First-principles data

| compound | system | functional | remark | result |
|---|---|---|---|---|
| V_O defect in the interface region of HfO2 on Ge(001) | 1.2 Å into the amorphous HfO2 from interface 1, the upper (001) face of Ge against HfO2, total charge +1, reaction: H in the O vacancy → the vacancy + H on a nearby anion | HSE06 + transition-state theory with a kT/h prefactor | one path at one site in one model; not checked against measurements | log10 of the zero-point-corrected forward rate per second (at 125 °C) 10.0; log10 of the zero-point-corrected forward rate per second (at 400 °C) 11.4 |
| O vacancy near the o-HfO2(100)/a-SiO2 interface | 5.0 Å into the amorphous SiO2 from interface 1, total charge 0, reaction: Si-Si + H2O → Si-OH + H-Si | r2SCAN+rVV10 + transition-state theory with a kT/h prefactor | one path at one site in one model; may include a change elsewhere in the stack; the start differs between HSE06 and r2SCAN; not checked against measurements | log10 of the zero-point-corrected forward rate per second (at 125 °C) -1.9; log10 of the zero-point-corrected forward rate per second (at 400 °C) 4.4 |
| C_3≡Si• defect near the interface of SiO2 on the polar faces of 4H-SiC | 0.8 Å into the 4H-SiC from interface 1, the Si face, (0001), of 4H-SiC against SiO2, total charge 0, reaction: Si-H + H′2 → Si-H′ + HH′ | HISS + transition-state theory with a kT/h prefactor | one path at one site in one model; an end point may not be fully relaxed; the reactants have a lower arrangement; the same calculation in HSE06 missed its lab check | log10 of the zero-point-corrected forward rate per second (at 125 °C) -23.4; log10 of the zero-point-corrected forward rate per second (at 400 °C) -8.3 |
| a Ge dangling bond (backed by three Ge) near the interface of Al2O3 on Ge(001) | 0.6 Å into the Ge from interface 2, the lower (001) face of Ge against Al2O3, total charge +1, reaction: Ge-H → bare Ge + H in a nearby bond | HSE06 + transition-state theory with a kT/h prefactor | one path at one site in one model; a carrier stays in the bands, so the reacting atoms have another charge; not checked against measurements | log10 of the zero-point-corrected forward rate per second (at 125 °C) -11.9; log10 of the zero-point-corrected forward rate per second (at 400 °C) -1.5; log10 of the zero-point-corrected reverse rate per second (at 125 °C) 4.3; log10 of the zero-point-corrected reverse rate per second (at 400 °C) 8.0 |
| dangling bond on a Ga atom back-bonded to two As and one O, near the interface between Al2O3 and In0.5Ga0.5As(001) terminated by cations | 0.5 Å into the In0.5Ga0.5As from interface 2, the lower cation-terminated (001) face of In0.5Ga0.5As against Al2O3, total charge 0, reaction: Ga-H → bare Ga + H on a nearby anion | HISS + transition-state theory with a kT/h prefactor | one path at one site in one model; not checked against measurements | log10 of the zero-point-corrected forward rate per second (at 125 °C) -4.5; log10 of the zero-point-corrected forward rate per second (at 400 °C) 2.8 |
| regular network O atom close to the interface of amorphous Al2O3 on amorphous In3GaZn2O8 | 2.0 Å into the amorphous Al2O3 from interface 1, total charge +1, reaction: O-H → H on another O, sought towards the channel's middle | HISS + transition-state theory with a kT/h prefactor | one path at one site in one model; not checked against measurements | log10 of the zero-point-corrected forward rate per second (at 125 °C) -1.3; log10 of the zero-point-corrected forward rate per second (at 400 °C) 4.7; log10 of the zero-point-corrected reverse rate per second (at 125 °C) -6.2; log10 of the zero-point-corrected reverse rate per second (at 400 °C) 1.9 |
| a Ge dangling bond (backed by three O) near the interface of nitrided GeO2 on Ge(001) | 5.1 Å into the amorphous GeO2 from interface 1, total charge 0, reaction: Ge• + HCl → Ge-Cl + H | HSE06 + transition-state theory with a kT/h prefactor | one path at one site in one model; the released atom ends up bonded, not free; not checked against measurements | log10 of the zero-point-corrected forward rate per second (at 125 °C) 3.4; log10 of the zero-point-corrected forward rate per second (at 400 °C) 7.5; log10 of the zero-point-corrected reverse rate per second (at 125 °C) -0.2; log10 of the zero-point-corrected reverse rate per second (at 400 °C) 5.4 |
| a Ga dangling bond (backed by three N) near the interface of SiO2 on the polar faces of Al0.25Ga0.75N | 0.6 Å into the Al0.25Ga0.75N from interface 1, the metal face, (0001), of Al0.25Ga0.75N against SiO2, total charge 0, reaction: among the atoms of Ga-H + HF, a step that breaks Ga-H and O-H and forms Al-F, Ga-O, Ga-O and H-H | RPBE + transition-state theory with a kT/h prefactor | one path at one site in one model; a more direct path may be much lower; may include a change elsewhere in the stack; more than one step, with one saddle converged; not checked against measurements | log10 of the zero-point-corrected forward rate per second (at 125 °C) 3.7; log10 of the zero-point-corrected forward rate per second (at 400 °C) 7.7; log10 of the zero-point-corrected reverse rate per second (at 125 °C) 7.0; log10 of the zero-point-corrected reverse rate per second (at 400 °C) 9.6 |
| a Ge dangling bond (backed by two Si and one Ge) near the interface of SiO2 on relaxed Si0.75Ge0.25(001) | 0.9 Å into the Si0.75Ge0.25 from interface 1, total charge 0, reaction: Ge-H → bare Ge + H in a nearby bond | HSE06 + transition-state theory with a kT/h prefactor | one path at one site in one model; more than one step, with one saddle converged; this method missed its lab check | log10 of the zero-point-corrected forward rate per second (at 125 °C) -14.6; log10 of the zero-point-corrected forward rate per second (at 400 °C) -3.1 |
| an N dangling bond (backed by three Ga) near the interface of HfO2 on GaN(0001) | 1.2 Å into the GaN from interface 2, the N face, (000-1), of GaN against HfO2, total charge 0, reaction: N• + H2 → N-H + H | r2SCAN + transition-state theory with a kT/h prefactor | one path at one site in one model; the released atom ends up bonded, not free; not checked against measurements | log10 of the zero-point-corrected forward rate per second (at 125 °C) 10.9; log10 of the zero-point-corrected forward rate per second (at 400 °C) 12.0 |
| Si_2O≡Si dangling bond near the Si(001)/HfSiO4 interface | 0.6 Å into the Si from interface 2, the lower (001) face of Si against HfSiO4, total charge 0, reaction: Si-F + H2O → Si-OH + HF | RPBE + transition-state theory with a kT/h prefactor | one path at one site in one model; not checked against measurements | log10 of the zero-point-corrected forward rate per second (at 125 °C) -7.5; log10 of the zero-point-corrected forward rate per second (at 400 °C) 1.1; log10 of the zero-point-corrected reverse rate per second (at 125 °C) 1.5; log10 of the zero-point-corrected reverse rate per second (at 400 °C) 6.4 |
| near-interfacial V_O center in the Al2O3 (amorphous)/β-Ga2O3(-201) stack | 5.0 Å into the amorphous Al2O3 from interface 1, total charge +2, reaction: H in the O vacancy + H on a nearby anion → the vacancy + H2 | r2SCAN + transition-state theory with a kT/h prefactor | one path at one site in one model; not checked against measurements | log10 of the zero-point-corrected forward rate per second (at 125 °C) 10.4; log10 of the zero-point-corrected forward rate per second (at 400 °C) 11.6; log10 of the zero-point-corrected reverse rate per second (at 125 °C) -4.5; log10 of the zero-point-corrected reverse rate per second (at 400 °C) 2.8 |
| a regular Si-N bond near the interface of Si3N4 on the polar faces of Al0.25Ga0.75N | 1.1 Å into the amorphous Si3N4 from interface 2, the N face, (000-1), of Al0.25Ga0.75N against Si3N4, total charge 0, reaction: Si-N + H2O → Si-OH + H-N | r2SCAN + transition-state theory with a kT/h prefactor | one path at one site in one model; the bonds that change differ from those named; an end point may not be fully relaxed; may include a change elsewhere in the stack; more than one step, with one saddle converged; not checked against measurements | log10 of the zero-point-corrected forward rate per second (at 125 °C) -11.3; log10 of the zero-point-corrected forward rate per second (at 400 °C) -1.2 |
| Si_2O≡Si dangling bond near the Si(001)/SiO2 interface | 1.2 Å into the Si from interface 1, total charge 0, reaction: Si-H + NH3 → Si-NH2 + H2 | HSE06 + transition-state theory with a kT/h prefactor | one path at one site in one model; not checked against measurements | log10 of the zero-point-corrected forward rate per second (at 125 °C) 4.4; log10 of the zero-point-corrected forward rate per second (at 400 °C) 8.1; log10 of the zero-point-corrected reverse rate per second (at 125 °C) 1.8; log10 of the zero-point-corrected reverse rate per second (at 400 °C) 6.6 |
| unbroken Al-O bond near the interface between amorphous Al2O3 and a single MoS2 layer | 2.1 Å into the amorphous Al2O3 from interface 1, total charge 0, reaction: among the atoms of Al-O + HF, a step that breaks Al-O, Al-O, Al-O and O-H and forms Al-O, Al-O and O-H | RPBE + transition-state theory with a kT/h prefactor | one path at one site in one model; a more direct path may be much lower; may include a change elsewhere in the stack; not checked against measurements | log10 of the zero-point-corrected forward rate per second (at 125 °C) 7.9; log10 of the zero-point-corrected forward rate per second (at 400 °C) 10.2; log10 of the zero-point-corrected reverse rate per second (at 125 °C) 3.9; log10 of the zero-point-corrected reverse rate per second (at 400 °C) 7.8 |
| a Si dangling bond (backed by two Si and one Ge) near the interface of HfO2/SiO2 on Si0.75Ge0.25(001) strained to Si | 0.4 Å into the Si0.75Ge0.25 from interface 1, the upper (001) face of Si0.75Ge0.25 against SiO2, total charge -1, reaction: Si-H + H in a bond of the channel → bare Si + H2 | HSE06 + transition-state theory with a kT/h prefactor | one path at one site in one model; the bonds that change differ from those named; this method missed its lab check | log10 of the zero-point-corrected forward rate per second (at 125 °C) 0.9; log10 of the zero-point-corrected forward rate per second (at 400 °C) 6.0; log10 of the zero-point-corrected reverse rate per second (at 125 °C) -2.8; log10 of the zero-point-corrected reverse rate per second (at 400 °C) 3.9 |
| a Si dangling bond (backed by one Ge, one O and one Si) near the interface of HfO2/SiO2 on Si0.5Ge0.5(001) strained to Si | 0.4 Å into the Si0.5Ge0.5 from interface 4, the lower (001) face of Si0.5Ge0.5 against SiO2, total charge -1, reaction: Si-H + H in a bond of the channel → bare Si + H2 | HISS + transition-state theory with a kT/h prefactor | one path at one site in one model; the bonds that change differ from those named; the same calculation in HSE06 missed its lab check | log10 of the zero-point-corrected forward rate per second (at 125 °C) -7.8; log10 of the zero-point-corrected forward rate per second (at 400 °C) 0.9; log10 of the zero-point-corrected reverse rate per second (at 125 °C) 4.3; log10 of the zero-point-corrected reverse rate per second (at 400 °C) 8.0 |
| Si₂Ge≡Ge• centre near the SiO2/relaxed Si0.25Ge0.75(001) interface | 0.9 Å into the Si0.25Ge0.75 from interface 1, total charge 0, reaction: Ge-H → H in one of that atom's back bonds | RPBE + transition-state theory with a kT/h prefactor | one path at one site in one model; the same calculation in HSE06 missed its lab check | log10 of the zero-point-corrected forward rate per second (at 125 °C) -4.9; log10 of the zero-point-corrected forward rate per second (at 400 °C) 2.6 |
| As3≡Ga• dangling bond near the HfO2/GaAs(110) interface | 1.0 Å into the GaAs from interface 1, the upper (110) face of GaAs against HfO2, total charge +1, reaction: Ga-H + H in a bond of the channel → bare Ga + H2 | HISS + transition-state theory with a kT/h prefactor | one path at one site in one model; the bonds that change differ from those named; not checked against measurements | log10 of the zero-point-corrected forward rate per second (at 125 °C) 4.8; log10 of the zero-point-corrected forward rate per second (at 400 °C) 8.3; log10 of the zero-point-corrected reverse rate per second (at 125 °C) 2.5; log10 of the zero-point-corrected reverse rate per second (at 400 °C) 7.0 |
| regular O site near the Si4O5N2/Si(001) interface | 0.2 Å into the Si from interface 1, total charge +1, reaction: H in a bond of the channel → H on the interface's O | r2SCAN + transition-state theory with a kT/h prefactor | one path at one site in one model; an end point may not be fully relaxed; more than one step, with one saddle converged; the reactants have a lower arrangement; not checked against measurements | log10 of the zero-point-corrected forward rate per second (at 125 °C) 3.2; log10 of the zero-point-corrected forward rate per second (at 400 °C) 7.4 |
| an N dangling bond (backed by three Ga) near the interface of SiO2 on the polar faces of GaN | 0.8 Å into the GaN from interface 2, the N face, (000-1), of GaN against SiO2, total charge 0, reaction: N-H + H′2 → N-H′ + HH′ | HSE06 + transition-state theory with a kT/h prefactor | one path at one site in one model; not checked against measurements | log10 of the zero-point-corrected forward rate per second (at 125 °C) -15.3; log10 of the zero-point-corrected forward rate per second (at 400 °C) -3.6; log10 of the zero-point-corrected reverse rate per second (at 125 °C) -15.3; log10 of the zero-point-corrected reverse rate per second (at 400 °C) -3.5 |
| oxygen vacancy (V_O) close to the interface of indium-terminated InP(001) with Al2O3 | 0.1 Å into the amorphous Al2O3 from interface 1, the upper cation-terminated (001) face of InP against Al2O3, total charge +2, reaction: H in the O vacancy + H on a nearby anion → the vacancy + H2 | HISS + transition-state theory with a kT/h prefactor | one path at one site in one model; the reactants have a lower arrangement; not checked against measurements | log10 of the zero-point-corrected forward rate per second (at 125 °C) -17.8; log10 of the zero-point-corrected forward rate per second (at 400 °C) -5.0 |
| N3≡Ga• dangling bond near the Al2O3/Al0.25Ga0.75N(0001) interface | 0.9 Å into the Al0.25Ga0.75N from interface 1, the Ga face, (0001), of Al0.25Ga0.75N against Al2O3, total charge 0, reaction: Ga-H + NH3 → Ga-NH2 + H2 | HSE06 + transition-state theory with a kT/h prefactor | one path at one site in one model; an end point may not be fully relaxed; the path dips below its start; not checked against measurements | log10 of the zero-point-corrected forward rate per second (at 125 °C) 6.2; log10 of the zero-point-corrected forward rate per second (at 400 °C) 9.1 |
| regular arsenic-arsenic bond near the interface of Al2O3 with the arsenic-terminated (001) face of GaAs | 1.5 Å into the GaAs from interface 2, the lower As-terminated (001) face of GaAs against Al2O3, total charge 0, reaction: As-As + H2O → As-OH + H-As | HSE06 + transition-state theory with a kT/h prefactor | one path at one site in one model; the molecule starts bonded to another atom; may include a change elsewhere in the stack; not checked against measurements | log10 of the zero-point-corrected forward rate per second (at 125 °C) -20.6; log10 of the zero-point-corrected forward rate per second (at 400 °C) -6.7 |